First-principles data

the uncharged aqueous species [Cu(CHO₂)(H₂O)₃] (tetrahedral, singlet, ligand bound by 1 carboxyl O; ligand, in any protonation state: formate) was studied in B3LYP-D4/C-PCM with 12 explicit outer waters, where its mean bond length from Cu to the ligand's carboxyl O equals 2.018 Å, its mean bond length from Cu to water equals 2.230 Å, its number of hydrogen bonds donated to the outer waters equals 5 and its number of hydrogen bonds accepted from the outer waters equals 6.
Within B3LYP-D4/C-PCM with 12 explicit outer waters, aqueous [Cu(C2F3O2)(H2O)5]⁺ (octahedral, doublet, ligand bound by 1 carboxyl O; ligand, in any protonation state: trifluoroacetate) is found to have a mean bond length from Cu to the ligand's carboxyl O of 2.022 Å, a mean bond length from Cu to water of 2.178 Å, a number of hydrogen bonds donated to the outer waters of 9 and a number of hydrogen bonds accepted from the outer waters of 5.
Within B3LYP-D4/C-PCM with 12 explicit outer waters, [Cu(C₁₀H₁₂N₂O₈)(H₂O)]3- in aqueous media (tetrahedral, singlet, ligand bound by 2 amine N and 1 carboxyl O; ligand, in any protonation state: ethylenediaminetetraacetate) is found to have a mean bond length from Cu to the ligand's carboxyl O of 2.130 Å, a mean bond length from Cu to the ligand's amine N of 2.210 Å, a mean bond length from Cu to water of 2.132 Å, a number of hydrogen bonds donated to the outer waters of 0.00 and a number of hydrogen bonds accepted from the outer waters of 13.